DFT results

DFT-r2SCAN predicts that YNiHg (Cmcm, no. 63) has a volume per atom of 20 Å³/atom.
DFT-r2SCAN gives NbTeSe (R3m, no. 160) a volume per atom of 26 Å³/atom.